Crystal; Space group; Functional; Bulk modulus B [GPa]
Pt2CuIn; P4/mmm; DFT-r2SCAN; 190